TiTaN2 (P-6m2, hexagonal) | r²SCAN | enthalpy of formation: -1.57 eV/atom
HfTi2C3 (I4/mmm) | PET-OMAD-S (machine-learned potential) | enthalpy of formation: -0.90 eV/atom
HfTi3Al2C2 (P3m1, trigonal) | GGA-PBEsol | enthalpy of formation: -0.73 eV/atom
PbMgSeTe (R3m, rhombohedral) | DFT-LDA | enthalpy of formation: -0.71 eV/atom
TiHfCO (P4/mmm, tetragonal) | r²SCAN | enthalpy of formation: -1.81 eV/atom
Nb2WCN2 (P-6m2) | GGA-PBE | enthalpy of formation: -0.70 eV/atom
LiGaAl (P63/mmc, hexagonal) | r²SCAN | enthalpy of formation: -0.17 eV/atom
K4ICl3 (Pm-3m, cubic) | GGA-PBE | enthalpy of formation: -1.86 eV/atom
K4HI3 (Pm-3m) | DFT-LDA | enthalpy of formation: -1.32 eV/atom
MoSiC2 (P-4m2, tetragonal) | r²SCAN | enthalpy of formation: 0.37 eV/atom
K2PdCl4 (P4/mmm, tetragonal) | GGA-PBEsol | enthalpy of formation: -1.42 eV/atom; vs measured: formation enthalpy -1095 kJ/mol (298 K)
calcite (CaCO3) | GGA-PBE (remark: doubtful: it includes the strain energy of another functional's geometry) | enthalpy of formation: -2.29 eV/atom; vs measured: formation enthalpy -1207 kJ/mol (trigonal)